First-principles data

compound	space group	theory	result
Nb4Ga2C	Fd-3m	r2SCAN meta-GGA	density 8.18 g/cm3; formation energy with respect to competing phases 54 meV atom⁻¹; atomization energy per atom 6.06 eV per atom; DOS at the Fermi level 0.32 per eV per atom
Bi2CuInO6	C2/m, monoclinic	r2SCAN+rVV10	density 8.33 g/cm3; formation energy with respect to competing phases 80 meV atom⁻¹; atomization energy per atom 4.16 eV per atom